We ran LDA on Ba2PbNb2O8 (R-3m) and found that its calculated band gap is 3.2 eV.